First-principles data

- ordered Ga0.5Al0.5N [#187]: GGA-PBEsol (remark: without LO-TO splitting) highest-frequency Γ mode without LO–TO splitting 672 1/cm
- CoAgSnSb [#31]: r2SCAN meta-GGA magnetic moment per atom 0.26 μ_B/atom
- Na4Cr4PAs3 [#25]: PET-OMat-S (machine-learned potential) softest optical mode frequency at q = 0 (negative if unstable) 92.33 1/cm
- La2NiSnO6 [#14], +1% isotropic strain within the (001) plane: MACE-MPA-0 (machine-learned potential) V/N 13.4 Å3/atom
- Cs3AuSe [#194]: r2SCAN meta-GGA formation enthalpy -0.72 eV/atom
- HfMoN2 [P-6m2]: PET-OMat-S (machine-learned potential) incompressibility 286 GPa
- SnSb2Te4 [#119], at p = 4 GPa: GGA-PBE (remark: doubtful) density of states N(E) averaged over approximately EF ± 0.2 eV 0.229 states/eV per atom
- ordered MoSe0.5Te1.5 [#156], ε_[11-20] = +0.5%, uniaxial: rev-vdW-DF2 total energy per atom referenced to zero strain 0.201 meV/atom, applied uniaxial stress (σ > 0 for tension) 0.622 GPa
- ordered In0.5Ga0.5S, sheet: GGA-PBE average nearest-neighbor distance ⟨dNN⟩ 2.402 Å, thickness excluding van der Waals radii 4.936 Å, a-axis length 6.521 Å, mean distance d_avg of the 3 nearest atoms from the S site 2.456 Å
- Au2FI [#38]: PBE+D3(BJ) softest optical mode frequency at q = 0 (negative if unstable) 64.01 1/cm
- CdHg4S5 [I-4m2]: DFT-LDA formation enthalpy -0.43 eV/atom
- Pt2SSe3 [P2/m], -4.5% uniaxial strain along [010], other dimensions held: optB88-vdW calculated band-gap energy 0.00 eV